Simulation summary

ordered Mg0.25Hg0.5Zn0.25S (P3m1), Cd on the Hg site (Cd_Hg) (site 2 of 2), 25% Cd doping by r²SCAN+rVV10 => calculated largest Eg near the Fermi energy 0.881 eV, calculated E_gap (HOMO-LUMO) 0.881 eV